Within r²SCAN, tetragonal CaMg2Zn [P4/nmm] is found to have a R at λ = 450 nm of 77 %, a R at λ = 550 nm of 83 %, a R at λ = 633 nm of 81 % and a R at λ = 650 nm of 81 %.

rhombohedral Sc2Hf2Ir3 [R-3m] was studied in r²SCAN, where its ΔHf equals -1.03 eV/atom.